Calculated properties

## aqueous [CdF3(OH)]²⁻, tetrahedral, singlet
ωB97M-V/SMD//B3LYP-D4 with no outer waters results
IAO-derived charge on the cadmium atom: 1.58 e
⟨q_IAO⟩ of the F ligands: -0.91 e
intrinsic atomic orbital (IAO) charge of the hydroxo ligand: -0.85 e
most positive H atomic charge (IAO): 0.366 e

## aqueous [CdCl4]²⁻, tetrahedral, singlet
ωB97M-V/SMD//B3LYP-D4 with no outer waters results
IAO-derived charge on the cadmium atom: 1.41 e
⟨q_IAO⟩ of the Cl ligands: -0.85 e

## [CdF₂(OH)(H₂O)]− in water, distorted tetrahedral, singlet
ωB97M-V/SMD//B3LYP-D4 with no outer waters results
IAO-derived charge on the cadmium atom: 1.58 e
⟨q_IAO⟩ of the F ligands: -0.90 e
intrinsic atomic orbital (IAO) charge of the hydroxo ligand: -0.83 e
q_IAO(H2O ligand): 0.05 e
most positive H atomic charge (IAO): 0.429 e

## [Cd(OH)₂(H₂O)₃] (solvent: water), distorted square-based pyramid, 2S+1 = 1
ωB97M-V/SMD//B3LYP-D4 with no outer waters results
IAO-derived charge on the cadmium atom: 1.53 e
average intrinsic atomic orbital (IAO) charge per coordinated water molecule: 0.04 e
average intrinsic atomic orbital (IAO) charge per OH ligand: -0.82 e
most positive H atomic charge (IAO): 0.425 e

## [Cd(OH)₄]2− in water, singlet tetrahedral complex
ωB97M-V/SMD//B3LYP-D4 with no outer waters results
remark: a structure keeps a stray imaginary mode
IAO-derived charge on the cadmium atom: 1.51 e
average intrinsic atomic orbital (IAO) charge per OH ligand: -0.88 e
most positive H atomic charge (IAO): 0.359 e

## aqueous [Cd(HO2)2(H2O)4], octahedral, singlet, ligand bound by 2 O, protonated at O ×2; ligand, in any protonation state: peroxide
ωB97M-V/SMD//B3LYP-D4 with no outer waters results
IAO-derived charge on the cadmium atom: 1.55 e
IAO fragment charge averaged over the HO₂ ligands: -0.79 e
average intrinsic atomic orbital (IAO) charge per coordinated water molecule: 0.01 e
most positive H atomic charge (IAO): 0.427 e